Interstitial Li (Li(i)) diffusion in NbB2 (niobium diboride) in P6/mmm, #191 was studied in DFT (r2SCAN), where its Li magnetic moment in the lowest-energy configuration equals 0 μB, its relaxation volume in the lowest-energy state equals 14.4 Å³ and its closest Li-B contact in the lowest-energy structure equals 1.95 angstrom.